Computed values

Crystal	Case	Theory	Remark	Result
H3PO4-assisted water attack on the H-rich nitride or polysilazane model cluster SiH2(NH2)-NHSiH3 in the aqueous phase with rupture of the Si–N bond	3 additional explicit water molecules, 1 M etchant, associative mechanism	ωB97M-V/SMD//B3LYP-D4	this method missed its lab check	Gibbs free energy of the reactant complex relative to the separated reactants at 25 °C 4.4 kJ/mol; ΔG of TS1 for Si-O bond formation at 25 °C with respect to the separate reactants 9.2 kJ/mol; Gibbs free energy at 25 °C of adduct intermediate Int1 referenced to the infinitely separated reactants -29.3 kJ/mol; free energy of the second transition state (2 hydrogen transfers) with respect to the isolated reactants at 25 °C 5.0 kJ/mol; relative Gibbs energy of the adduct INT2 (25 °C, separated reactants as zero) -37.6 kJ/mol; relative Gibbs energy of the third transition state (Si-O bond formation, 25 °C, separated reactants = 0) -9.9 kJ/mol
aqueous cleavage of the Si-O bond of Si(CH(CH3)2)(OH)2-OSiH3 (a cluster model of a low-k film or a silane's monolayer) by F⁻	3 additional explicit water molecules, 1 M etchant, associative mechanism	r2SCAN-D4/SMD//B3LYP-D4	this method missed its lab check	Gibbs free energy of the reactant complex relative to the separated reactants at 25 °C 11.5 kJ/mol; ΔG of TS1 for Si-F bond formation at 25 °C with respect to the separate reactants 49.7 kJ/mol; G_rel of the intermediate (adduct, 25 °C, separated reactants as reference) 45.8 kJ/mol; Gibbs energy of the Si–O cleavage transition state (TS2) at 25 °C measured from the reactants at infinite separation 63.7 kJ/mol; Gibbs free energy of the product complex relative to the separated reactants at 25 °C 22.3 kJ/mol
the aqueous cleavage of the Si-Cl bond of Si(OH)3-Cl by F⁻	3 further explicit waters, etchant at 1 mol/L, associative path	ωB97M-V/C-PCM//B3LYP-D4	this method missed its lab check	Gibbs free energy of the reactant complex relative to the separated reactants at 25 °C -3.8 kJ/mol; ΔG of TS1 for Si-F bond formation at 25 °C with respect to the separate reactants 18.5 kJ/mol; G_rel of the intermediate (adduct, 25 °C, separated reactants as reference) -22.3 kJ/mol; Gibbs energy of the Si–Cl cleavage transition state (TS2) at 25 °C measured from the reactants at infinite separation -22.1 kJ/mol; Gibbs free energy of the product complex relative to the separated reactants at 25 °C -89.5 kJ/mol
the aqueous oxidation of the Si-Si bond of SiH(SiH3)2-SiH3 (a cluster model of silicon) by H2O2 with NH3	3 further explicit waters, etchant at 1 mol/L, its parts already together, multistep oxidation	ωB97M-V/SMD//B3LYP-D4	this method missed its lab check	Gibbs free energy of the reactant complex relative to the separated reactants at 25 °C 28.5 kJ/mol; ΔG of TS1 for Si-O bond formation at 25 °C with respect to the separate reactants 56.8 kJ/mol; Gibbs energy of the uncleaved intermediate referenced to infinitely separated reactants at 25 °C 45.3 kJ/mol; G_rel of TS2 (Si–O formation + Si–Si scission + O–O scission + H transfer, 25 °C, zero at isolated reactants) 87.3 kJ/mol; Gibbs free energy of the product complex relative to the separated reactants at 25 °C -450.5 kJ/mol
Si–Ge oxidation by H2O2(aq) in SiGe modeled as the Si(GeH3)2F-GeH3 cluster	multistep oxidation in 1 M etchant with 3 extra explicit solvent waters	r2SCAN-D4/SMD//B3LYP-D4	this method missed its lab check	Gibbs free energy of the reactant complex relative to the separated reactants at 25 °C 27.9 kJ/mol; G_rel of the intermediate (adduct, 25 °C, separated reactants as reference) 44.6 kJ/mol; G(TS2) − G(separated reactants) at 25 °C (TS2: Ge–O formation, Si–Ge and O–O cleavage) 54.6 kJ/mol; Gibbs free energy of the product complex relative to the separated reactants at 25 °C -414.6 kJ/mol
joint attack of aqueous HF and H3O⁺ on cluster-modeled low-k organosilicate (Si(CH3)3-OH) with Si-O bond rupture	with 3 extra waters treated explicitly, 1 mol L⁻¹ preassembled etchant, direct pathway involving no adduct	r2SCAN-D4/SMD//B3LYP-D4	this method missed its lab check	Gibbs free energy of the reactant complex relative to the separated reactants at 25 °C 20.3 kJ/mol; free energy of activation for Si–F bond formation with Si–O bond cleavage and 3 hydrogen transfers at 25 °C, measured from the isolated reactants 59.2 kJ/mol; Gibbs free energy of the product complex relative to the separated reactants at 25 °C -7.1 kJ/mol
the aqueous cleavage of the Si-O bond of Si(OH)2F-OSi(OH)3 (a cluster model of SiO2) by acid hydrolysis with H3O⁺	3 further explicit waters, etchant at 1 mol/L, associative path	LC-ωPBE-D3(BJ)/SMD//B3LYP-D4	this method missed its lab check; probably too high, as the hydronium must stay beside the bond	Gibbs free energy of the reactant complex relative to the separated reactants at 25 °C 26.9 kJ/mol; ΔG of TS1 for Si-O bond formation at 25 °C with respect to the separate reactants 68.5 kJ/mol; Gibbs free energy at 25 °C of adduct intermediate Int1 referenced to the infinitely separated reactants 59.8 kJ/mol; relative Gibbs energy of the adduct INT2 (25 °C, separated reactants as zero) 78.7 kJ/mol; Gibbs energy ΔG at 25 °C of the third intermediate (an adduct) referenced to infinitely separated reactants 79.0 kJ/mol; Gibbs free energy of the product complex relative to the separated reactants at 25 °C 55.7 kJ/mol
the aqueous oxidation of the Si-Si bond of SiH2-Si on an edge of a ten-atom cage cut from silicon and capped with H, as on a (100) face (a cluster model of silicon) by H2O2	3 further explicit waters, etchant at 1 mol/L, multistep oxidation	LC-ωPBE-D3(BJ)/SMD//B3LYP-D4	this method missed its lab check	Gibbs free energy of the reactant complex relative to the separated reactants at 25 °C 27.4 kJ/mol; Gibbs energy of the uncleaved intermediate referenced to infinitely separated reactants at 25 °C 113.7 kJ/mol; Gibbs free energy of TS2 (Si–O bond formation, Si–Si and O–O bond cleavage) relative to the separated reactants at 25 °C 149.6 kJ/mol; Gibbs free energy of the product complex relative to the separated reactants at 25 °C -428.0 kJ/mol